Computed values

## PaOF₃ [Cmcm, no. 63]
r2SCAN+rVV10 results
volume: 15.3 Å³ per atom

## Ac₃O₄(N₃) [Cmmm, no. 65]
r2SCANh results
volume: 18.2 Å³ per atom

## Y₃AuO₆ [P-1, no. 2]
r2SCAN results
volume: 13.5 Å³ per atom

## EuAlH₅ [Immm, no. 71]
r2SCAN results
volume: 9.9 Å³ per atom

## Ba₂CaUO₆ [P2₁/c, no. 14]
r2SCAN results
volume: 16.4 Å³ per atom

## Ba2PbTeO6 [R-3]
HSE06 results
volume: 16.2 Å³ per atom

## Cs₂BaSrI₆ [P2₁/c, no. 14]
r2SCAN+rVV10 results
volume: 48.5 Å³ per atom

## Li₂SrP₄O₁₂ [C2, no. 5]
HSE06 results
volume: 13.6 Å³ per atom